Crystal; Symmetry; System; Theory; Remark; Defect formation energy [eV]
MgCu2; P63/mmc; neutral Mg vacancy (VMg), Cu-rich case, periodic cell with 36 atoms; PBEsol; doubtful; 1.5
LaYBi; P4/nmm; neutral Y vacancy, 24-atom cell, from the pure elements; r²SCAN; -; 0.7
YAgW2O8; C2/m; neutral O vacancy (VO) (site 3 of 5), vs. pure elements, 24 atoms/cell; WC; doubtful: it includes the strain energy of another functional's geometry; 5.0
TiGeO4; I41md; neutral Ge vacancy, 48-atom cell, from the pure elements; r2SCAN+D3(BJ); -; 11.5
LaY2Fe9; R-3m; neutral Fe-on-Y antisite defect (FeY), vs. pure elements, 36 atoms/cell; PET-OMat-S (machine-learned potential); -; 1.0
Sc3AgAl3Ge2; P31m; neutral Sc-on-Al antisite defect (ScAl), vs. pure elements, 27 atoms/cell; HSE06; doubtful: it includes the strain energy of another functional's geometry; 0.3
IrBiSb; P-1; neutral Ir-on-Sb antisite defect (IrSb), vs. pure elements, 36 atoms/cell; r²SCAN; -; 3.4
Fe14CoPt; Pm-3m; neutral Co-on-Fe antisite defect (CoFe) (site 1 of 3), vs. pure elements, 32 atoms/cell; r2SCAN+rVV10; doubtful: it includes the strain energy of another functional's geometry; -0.5
ScInS3; -; neutral Sc vacancy (VSc) in a sheet, vs. pure elements, 20 atoms/cell; r²SCAN; doubtful: the cell, or its vacuum, may be too small for this result; 7.8
AlPSSe3; P1; neutral Se-on-S antisite defect (SeS), vs. pure elements, 36 atoms/cell; PET-OMat-S+D3(BJ) (machine-learned potential); -; 0.5
Pb7S3SeTe3; Cm; neutral Pb-on-S antisite defect (PbS) (site 3 of 3), vs. pure elements, 42 atoms/cell; r²SCAN; -; 3.0
Ge5Si; R32; neutral Si vacancy (VSi), Ge-rich case, periodic cell with 48 atoms; PBEsol; -; 2.4